With HSE06 + transition-state theory with a kT/h prefactor, we obtain for a near-interface Si dangling bond with one Si–Si and two Si–O back bonds in a stack of SiO2 on Si0.75Ge0.25(110) coherently strained to Si (1.4 Å into the amorphous SiO2 from interface 1, total charge 0, reaction: Si• + NH3 → Si-NH2 + H) (remark: one path at one site in one model; the bonds that change differ from those named; the released atom ends up bonded, not free; only one step of a longer route, starting from an intermediate; not checked against measurements) a decadic logarithm of the ZPVE-corrected rate constant of the reverse reaction in s⁻¹ at 125 °C of 6.4 and a decadic logarithm of the ZPVE-corrected rate constant of the reverse reaction in s⁻¹ at 400 °C of 9.3.

Calculations on an O dangling bond (backed by two Hf) near the interface of amorphous HfO2 on monolayer WSe2 (1.2 Å into the amorphous HfO2 from interface 2, total charge 0, reaction: O-H + H′2 → O-H′ + HH′) with HSE06+D3(BJ) + transition-state theory with a kT/h prefactor (remark: one path at one site in one model; an end point may not be fully relaxed; more than one step, with one saddle converged; not checked against measurements) yield a decadic logarithm of the ZPVE-corrected rate constant of the reverse reaction in s⁻¹ at 125 °C of 1.6 and a decadic logarithm of the ZPVE-corrected rate constant of the reverse reaction in s⁻¹ at 400 °C of 6.4.

Calculations on a regular Si-Si bond near the SiO2/Si(001) interface (model 2) (1.9 Å into the Si from interface 1, total charge 0, reaction: Si-Si + NH3 → Si-NH2 + H-Si) with RPBE + transition-state theory with a kT/h prefactor (remark: one path at one site in one model; an end point may not be fully relaxed; more than one step, with one saddle converged; not checked against measurements) yield a decadic logarithm of the ZPVE-corrected rate constant of the reverse reaction in s⁻¹ at 125 °C of -9.3 and a decadic logarithm of the ZPVE-corrected rate constant of the reverse reaction in s⁻¹ at 400 °C of 0.0.

Calculations on an O vacancy near the SiO2 interface on the polar faces of 4H-SiC (model 4) (5.1 Å into the amorphous SiO2 from interface 1, the Si face, (0001), of 4H-SiC against SiO2, total charge 0, reaction: Si-Si + a free H atom → Si• + H-Si, or a bridge of H) with HSE06 + transition-state theory with a kT/h prefactor (remark: one path at one site in one model; not checked against measurements) yield a decadic logarithm of the ZPVE-corrected rate constant of the reverse reaction in s⁻¹ at 125 °C of -14.7 and a decadic logarithm of the ZPVE-corrected rate constant of the reverse reaction in s⁻¹ at 400 °C of -3.2.